First-principles data

[r²SCAN ΔSCF on r²SCAN+rVV10 geometries] aminated m-HfO2(001) surface with bridging NH2 and bridging OH coverages of 3.8 and 3.8 nm⁻², respectively, surface Hf atom (bonded to 5 O and N, and to O of the adsorbate; 1.2 Å below the adsorbate-free surface's top heavy atom) beside reacted acetic acid (split into C2H3O2 (on Hf) and H (on N)), at a coverage of 0.95/nm² (remark: its lab check passed, but had no case like this; the surface is metastable, as it has a lower form; its calibration, in a metal, may not carry over; other products may be lower; less sure for a transition metal in a compound): core-level Hf 4f7/2 binding energy (from the vacuum level of the adsorbate-free surface, calibrated to one measured line) = 20.82 eV
[transition-state theory on r²SCAN+rVV10] amorphous SiO2 with 4.1 OH per 100 Å² of surface, bis(cyclopentadienyl)cobalt adsorbed on a full inhibitor layer of acetic acid (bound by AcOH + OH* → C2H3O2* + H2O; 3.4 per nm²), 1.45 nm² surface unit cell (remark: not checked against measurements; one patch of a glass that a learned potential made; the slab has a lower form; with estimated vibrations): Arrhenius activation energy of molecular desorption (250 °C) = 0.50 eV, log10 of the prefactor of molecular desorption in s⁻¹ (250 °C) = 16.2, log10 of the rate constant of molecular desorption in s⁻¹ (150 °C) = 10.2, log10 of the rate constant of molecular desorption in s⁻¹ (250 °C) = 11.4, log10 of the rate constant of molecular desorption in s⁻¹ (350 °C) = 12.2
[ωB97M-V//ωB97X-D3(BJ)] gaseous MoMeF3, name: trifluoro(methyl)molybdenum (remark: not checked against measurements): vertical ionization energy = 9.21 eV, adiabatic ionization energy = 8.81 eV, vertical electron affinity = 0.35 eV, adiabatic electron affinity = 1.35 eV, anion vertical detachment energy = 2.39 eV
[r²SCAN ΔSCF] TiN(111)/orthorhombic Hf0.5Zr0.5O2/TiN(111) stack with 5.6 additional O atoms per nm², O atom (bonded to 1 B at 1.49 Å, 3 Hf at 2.17 to 2.27 Å and 1 Zr at 2.65 Å; bonded to the added B; 2.6 Å into the orthorhombic Hf0.5Zr0.5O2 from the electrode's outer plane that the polarization points towards) at interstitial B (1.6 Å into the orthorhombic Hf0.5Zr0.5O2 from the electrode's outer plane that the polarization points towards) in a stack (remark: atoms' shifts narrowly missed their lab check; one small model of the interface; the oxide has a head-to-head domain wall; includes a wider rearrangement of the stack; atoms move off their sites; the oxide's binding energies are probably too high): core-level O 1s binding energy (from the Fermi level, calibrated to one measured line) = 532.11 eV